Simulation summary

According to PBEsol on HSE06 geometries, Fe on Ga's site next to Li on Ga's site in wurtzite GaN (space group P63mc) (charge -1, spin 3, about Cs symmetry, nucleus: Ga with 4 N at 1.90 to 1.98 Å, 3.15 Å from the atom with the most spin, mean of 2 alike) (remark: a state with opposed spins is lower; not HSE06's ground state; not a gapped ground state in this method) has a ⁶⁹Ga quadrupolar coupling constant CQ of -13.1 MHz and a Voronoi spin population of the atom of 0.025 electrons. According to DD-PBE0 on HSE06 geometries, the Si_Zr–Si_Zr pair in baddeleyite (zirconium dioxide) (charge -1, spin 1/2, about C1 symmetry, nucleus: Zr with 7 O at 2.07 to 2.26 Å, 3.37 Å from the atom with the most spin) (remark: hardly checked against measurements for such a metal; this charge is never the stable one; the orbital term is left out, and may be large; the isotropic part lacks core polarization) has a b(⁹¹Zr) (axial hf coupling, A∥ = a + 2b) of -5.00 MHz. At the harmonic transition-state theory on rev-vdW-DF2 level, the reaction Mo(CH2CHCH2)Cp(CO)2* → Mo(cyclo[CCHCHCHCH])(CH2CHCH2)(CO)2* + H* on Mo(110) precovered with 4.6 O per nm² (slab area 1.75 × 10⁻¹⁴ cm² per cell) (remark: this method missed its lab check on clean surfaces' barriers; the barrier may be too high, as the path starts above the reactants' lowest state; may be too fast, as any rise to the separated fragments isn't counted) shows a lg(k_fwd/s⁻¹) at 200 °C of -1.4, a lg(k_fwd/s⁻¹) at 300 °C of 1.0 and a lg(k_fwd/s⁻¹) at 400 °C of 2.7. According to optB88-vdW//rev-vdW-DF2, H2O2* → OOH* + H* on Rh(111) precovered with 3.0 CH2CHCH2/nm² (slab area 1.01 × 10⁻¹⁴ cm² per cell) (remark: the same calculation in rev-vdW-DF2 missed its lab check on clean surfaces' barriers; a reactant or product has no intact minimum) has an activation barrier relative to the adsorbed reactant of 0.50 eV. According to r2SCAN meta-GGA, H_i defect in amorphous In-Al-Zn oxide, cation ratio In:Al:Zn = 3:1:2 (154-atom cell, configuration 6, Fermi energy at the conduction band edge, ½H2 reference) (remark: a learned potential made the glass; not checked against measurements; the trap may ionise in a larger cell; includes a lasting rearrangement of the glass) has a formation energy of a hydroxyl with two nearby trapped electrons at the most stable site in charge state -1 of 0.28 eV. At the RPBE ΔSCF on r2SCAN+rVV10 geometries level, a surface Ni atom (bonded to 5 Si, and to 2 C of the adsorbate; 0.1 Å above the adsorbate-free surface's top heavy atom) beside reacted Pt(MeCp)Me3 (split into C2H6Pt (on Ni and Si), C6H7 (on Ni and Si) and CH3 (on Si)) on pristine (010) facet of Pnma NiSi (smallest lattice constant b) (adsorbate coverage of 0.89 per nm²) (remark: its lab check passed, but had no case like this; the thin slab distorts; the surface is metastable, as it has a lower form; other products may be lower) shows a nickel 2p3/2 core-electron binding energy shift (ΔCEBE) from the same level in the substrate of -0.87 eV. At the rev-vdW-DF2 level, the band of the Hf-Cl stretch of Cl bonded to Hf (mixed with the motion of the slab's own bonds; the lower in wavenumber of 2 such; 2 modes per cell) at the reacting site before the step HfCl3* → HfCl2* + Cl* (earlier: HfCl4 dissociates at its bond to Cl) on clean Si(100)-p(2×2) with buckled dimers (computational cell 1.2 nm² in area) (remark: not checked against measurements; less sure, as it couples to atoms that were held) shows an IR intensity per cell from the dynamic dipole normal to the surface of 3.0 km/mol. According to LAK on r2SCAN geometries, an O atom (bonded to 2 Ga and 1 Zn; 2.95 Å from the defect) at an O vacancy holding two H (charge 0; as two H on metals; the missing O was bonded to 3 Ga; nearest metals Ga at 1.8 Å, Ga at 2.1 Å, Ga at 2.2 Å, Ga at 3.1 Å and Zn at 3.4 Å) in gallium zinc oxide (amorphous, 5 Ga per 1 Zn) (remark: such values missed their lab check; a learned potential made the glass) has a ¹⁷O NMR quadrupolar coupling parameter C_Q of 5.74 MHz. At the r2SCAN+rVV10 level, a free-standing (101) film of 6 cation layers cut from tetragonal (P42/nmc) HfO2 (indexed on a 3.6 × 3.6 × 5.2 Å cell, bare, doped with 1 Ce for Hf per 45 Å² cell, dopants in the middle layers) (remark: not checked against measurements) shows an average bond-vector distortion on doping, cation layer 1 from the surface, two-face average of 0.06 Å, an average bond-vector distortion on doping, cation layer 2 from the surface, two-face average of 0.07 Å and an average bond-vector distortion on doping, cation layer 3 from the surface, two-face average of 0.10 Å. At the binary-encounter-Bethe (BEB) theory on G0W0 levels//ωB97X-D3(BJ) level, gaseous InCl2(NMe2) (name: dichloro(dimethylamido)indium) (remark: not checked against measurements) shows an electron energy E_max at peak ionization cross section of 74 eV. At the HSE06 on r2SCAN geometries level, a Zn atom (bonded to 4 O; to 3 O without the defect; 2.75 Å from the defect) at interstitial H (charge +1; as a hydroxyl; nearest metals Zn at 2.3 Å, Zn at 2.4 Å, Ga at 2.5 Å, Zn at 2.8 Å and Zn at 3.0 Å) in amorphous Ga-Zn oxide (Ga:Zn = 1:2) (remark: such values missed their lab check; a learned potential made the glass) shows a nuclear quadrupole coupling constant C_Q of ⁶⁷Zn of 40.9 MHz. According to r2SCAN+rVV10, InMe3 adsorbed on bare tetragonal SrTiO3(001), SrO-ended (coverage 0.83 per nm², intact) (remark: not checked against measurements; the real surface's reconstruction is left out) has an adsorption energy (negative if bound) of -2.21 eV. According to r2SCAN on r2SCAN+rVV10 geometries, a surface Hf atom (bonded to 4 O and 2 F, and to F of the adsorbate; 1.0 Å below the adsorbate-free surface's top heavy atom) beside intact adsorbed BF3 on monoclinic HfO2 with a fluorinated (001) face carrying bridging fluorine at an areal density of 7.6 nm⁻² (adsorbate coverage of 0.95 per nm²) (remark: one of several forms of this termination; the surface is metastable, as it has a lower form) has an initial-state Bader charge of Hf (no core hole) of 2.69 e and a Bader charge on Hf in the core-hole state, including the charge of the hole of 2.87 e. According to rev-vdW-DF2//r2SCAN+rVV10, the reaction O(surface) + H2S(g) → S(surface) + H2O(g) on initially clean amorphous Al2O3 with 9.9 O atoms per nm² replaced by S (periodic surface cell, 1.11 nm² in area) (remark: not checked against measurements; a rebuilt layer, which a real surface needn't reach; one patch of a glass that a learned potential made; the slab may be too thin) has a coverage-averaged reaction energy, 0 → this coverage of 0.65 eV and a mean energy of reaction for raising the coverage from 7.2 per nm² to this value of 0.75 eV. According to optB86b-vdW, a bilayer of GaSe-type In2SSe (S-In-In-Se from the bottom) sliding from AbbA BaaB to AbbA CbbC stacking (sites lettered from the bottom, anions in capitals) (remark: not checked against measurements; sensitive to the choice of valence shells) has an interlayer binding energy (in AbbA CbbC stacking) of 19.01 meV/Å², a sliding barrier out of AbbA CbbC stacking of 21.83 meV per unit cell, a sliding barrier per area (out of AbbA CbbC stacking) of 1.620 meV/Å², a sliding barrier per unit cell out of AbbA BaaB stacking of 16.37 meV per unit cell and a peak interlayer shear stress (out of AbbA CbbC stacking) of 361 MPa. At the binary-encounter-Bethe (BEB) theory on G0W0 levels//ωB97X-D3(BJ) level, gaseous CCl3Br (name: bromotrichloromethane) (remark: not checked against measurements) shows an electron collisional ionisation rate coefficient in a Maxwellian plasma with kT_e = 2 eV of 3.1e-16 m³/s, an electron collisional ionisation rate coefficient in a Maxwellian plasma with kT_e = 3 eV of 3e-15 m³/s, an electron collisional ionisation rate coefficient in a Maxwellian plasma with kT_e = 5 eV of 2.1e-14 m³/s and an electron collisional ionisation rate coefficient in a Maxwellian plasma with kT_e = 10 eV of 1.1e-13 m³/s.